Calculated properties

AuInSTe (I212121, orthorhombic) was studied in r²SCAN, where its volume per atom equals 28.4 Å^3/atom.
Within r²SCAN, L12 Ni3Pd is found to have an a of 3.608 Å, a mass density of 9.990 g/cm3 and an average distance from each atom to its closest neighbor of 2.551 Å.
Zn2SeTe (P-4m2, tetragonal) was studied in Stillinger-Weber (force field), where its volume per atom equals 25.6 Å^3/atom.
CuBC4N4 (P-43m) (+2.4% biaxial strain in the (111) plane, other dimensions held) was studied in r²SCAN, where its strain energy equals 7.568 meV per atom and its mean in-plane normal stress in the tension-positive convention equals 3.073 GPa.